Computed values

Task: estimate the DFT-r2SCAN result for Cu2CdGeS4 (space group I-42m).
Answer: effective hole mass parallel to the ab plane 0.90 m0 and mh* along c 0.85 m0